Calculated properties

Ca4PtCu3 [Pmm2] by r2SCAN meta-GGA => color coordinate L* 80, a* (CIELAB colour) -2, b* 7, C*$_{ab}$ 7
VPd$_4$Pt$_4$ [I4/mmm] by r2SCAN meta-GGA => color coordinate L* 89, a* (CIELAB colour) 0.00, b* 3, C*$_{ab}$ 3
ZnGa$_2$AlAs$_4$ [I$\bar{4}$2m] by r2SCAN meta-GGA => color coordinate L* 53, a* (CIELAB colour) -3, b* -15, C*$_{ab}$ 15
CaPd$_6$Ag$_6$ [Immm] by r2SCAN meta-GGA => color coordinate L* 79, a* (CIELAB colour) 2, b* 4, C*$_{ab}$ 5